the reaction HI* → H* + I* on Mo(110) precovered with 4.5 N(CH3)2 per nm², 1.12 nm² cell
functional: harmonic transition-state theory on optB88-vdW//rev-vdW-DF2
remark: the same calculation in rev-vdW-DF2 missed its lab check on clean surfaces' barriers; the layer rearranges into a higher form than its reference, and a lower one may exist; any barrier to entering the layer is left out; the saddle is mainly another motion than the bond's breaking
log10 of the unblocked reaction probability per gas-surface encounter at 300 °C (no blocking by the layer): -0.4

H₂O₂(ad) → 2 OH(ad) on Rh(111) (CO precoverage: 9.9 nm⁻²), supercell area of 1.01 nm²
functional: harmonic transition-state theory on rev-vdW-DF2
remark: this method missed its lab check on clean surfaces' barriers; any barrier to entering the layer is left out
log10 of the unblocked reaction probability per gas-surface encounter at 300 °C (no blocking by the layer): -0.3

the reaction SiH3N(CH3)2* → N(CH3)2* + SiH3* on Si-terminated CoSi2(111) precovered with 4.0 (Cp) per nm², 1.49 nm² cell
functional: harmonic transition-state theory on rev-vdW-DF2
remark: this method missed its lab check on clean surfaces' barriers; the layer has a lower arrangement that the search missed; the barrier may be too high, as the path starts above the reactants' lowest state; the barrier may be too low, as DFT didn't follow the whole path; may be too fast, as any rise to the separated fragments isn't counted
log10 of the unblocked reaction probability per gas-surface encounter at 300 °C (no blocking by the layer): -21.2

reaction Ru(C6H6)(chd)* → Ru(cyclo[CCHCHCHCHCH])(chd)* + H* on Al-terminated RuAl(100) precovered with 1.2 chd per nm², 1.61 nm² cell, chd: 1,3-cyclohexadiene
functional: harmonic transition-state theory on rev-vdW-DF2
remark: this method missed its lab check on clean surfaces' barriers; the barrier may be too low, as DFT didn't follow the whole path; any barrier to entering the layer is left out; may be too fast, as any rise to the separated fragments isn't counted
log10 of the unblocked reaction probability per gas-surface encounter at 300 °C (no blocking by the layer): -3.7

reaction HCOOH* → HCOO* + H* on Ir(111) precovered with 1.9 hfac per nm², 1.61 nm² cell, hfac: hexafluoroacetylacetonate
functional: harmonic transition-state theory on rev-vdW-DF2
remark: this method missed its lab check on clean surfaces' barriers; any barrier to entering the layer is left out
log10 of the unblocked reaction probability per gas-surface encounter at 300 °C (no blocking by the layer): -0.8

the reaction HCOOH* → COOH* + H* on Ru(10-15) precovered with 5.9 C2H5 per nm², 1.35 nm² cell
functional: harmonic transition-state theory on r2SCAN+rVV10//rev-vdW-DF2
remark: the same calculation in rev-vdW-DF2 missed its lab check on clean surfaces' barriers; the layer has a lower arrangement that the search missed; the search may have missed a lower arrangement of the layer; any barrier to entering the layer is left out
log10 of the unblocked reaction probability per gas-surface encounter at 300 °C (no blocking by the layer): -3.3

reaction Ni(CH2CHCH2)(Cp)* → Ni(CH2CHCH)(Cp)* + H* on Si-terminated NiSi2(111) precovered with 2.6 N(CH3)2 per nm², supercell area of 1.15 nm²
functional: harmonic transition-state theory on RPBE//rev-vdW-DF2
remark: may be too fast, as any rise to the separated fragments isn't counted
log10 of the unblocked reaction probability per gas-surface encounter at 300 °C (no blocking by the layer): -23.0

the reaction NiCp(NO)* → Ni(cyclo[CCHCHCHCH])(NO)* + H* on Al/Ni-terminated NiAl(110) precovered with 10.7 H per nm², 0.94 nm² cell
functional: harmonic transition-state theory on optB88-vdW//rev-vdW-DF2
remark: the same calculation in rev-vdW-DF2 missed its lab check on clean surfaces' barriers; the barrier may be too high, as the path starts above the reactants' lowest state; the layer rearranges into a higher form than its reference, and a lower one may exist; may be too fast, as any rise to the separated fragments isn't counted
log10 of the unblocked reaction probability per gas-surface encounter at 300 °C (no blocking by the layer): -7.2